| formula | space group | case | method | remark | result |
|---|---|---|---|---|---|
| Na2CdSnTe4(100) surface | #121 | 8.2 Å thick layer | GGA-PBEsol | - | average nearest-neighbor distance 2.902 Å; geometric slab thickness excluding atomic radii 7.290 Å; shortest interatomic distance 2.754 Å |
| BiSbTe3 | #160 | two-dimensional (2D) nanosheet, 2 layers thick | PBE+D3(BJ) | - | average nearest-neighbor distance 3.051 Å; thickness excluding van der Waals radii 17.55 Å; average interlayer spacing 10.08 Å |
| TiSnSSe3 | #6 | two-dimensional (2D) nanosheet, 2 layers thick | PBE+D3(BJ) | - | average nearest-neighbor distance 2.539 Å; thickness excluding van der Waals radii 9.142 Å; average interlayer spacing 5.974 Å |
| HgCdSTe | R3m | (11-20) surface, 8.7 Å film | GGA-PBEsol | - | average nearest-neighbor distance 2.566 Å; geometric slab thickness excluding atomic radii 7.582 Å; shortest interatomic distance 2.483 Å |
| MnFeNi(11-20) surface | #156 | 6.1 Å thick layer | GGA-PBEsol | doubtful | average nearest-neighbor distance 2.286 Å; geometric slab thickness excluding atomic radii 4.724 Å; shortest interatomic distance 2.236 Å |
| CdCl2-type NiI2 | #166 | two-dimensional (2D) nanosheet, 3 layers thick | rev-vdW-DF2 | not the ground state | average nearest-neighbor distance 2.721 Å; thickness excluding van der Waals radii 16.11 Å; average interlayer spacing 6.542 Å |
| Zn2Ti3O8 | R-3m | (0001) surface, 14.1 Å film | GGA-PBEsol | - | average nearest-neighbor distance 1.932 Å; geometric slab thickness excluding atomic radii 11.97 Å; shortest interatomic distance 1.882 Å |
| delta′-NbN | P63/mmc | (10-10) surface, 5.2 Å film | GGA-PBE | - | average nearest-neighbor distance 2.133 Å; geometric slab thickness excluding atomic radii 3.791 Å; shortest interatomic distance 2.117 Å |
| K2Au2GeSe4(010) surface | #70 | 7.0 Å thick layer | GGA-PBE | - | average nearest-neighbor distance 2.612 Å; geometric slab thickness excluding atomic radii 6.167 Å; shortest interatomic distance 2.400 Å |
| PtPdZn2(110) surface | #47 | 8.7 Å thick layer | GGA-PBEsol | - | average nearest-neighbor distance 2.594 Å; geometric slab thickness excluding atomic radii 6.837 Å; shortest interatomic distance 2.560 Å |
| TiSi | - | film with its surfaces parallel to the (001) planes, ca. 10 Å thick, outermost silicon exchanged for vanadium | GGA-PBEsol | - | average nearest-neighbor distance 2.474 Å; thickness excluding van der Waals radii 9.327 Å; nearest-neighbor distance between a substituted site and the rest of the film 2.420 Å |
| MgTe | - | film with its surfaces parallel to the (001) planes, ca. 12 Å thick, outermost tellurium exchanged for sulfur | GGA-PBE | - | average nearest-neighbor distance 2.622 Å; thickness excluding van der Waals radii 8.761 Å; nearest-neighbor distance between a substituted site and the rest of the film 2.482 Å |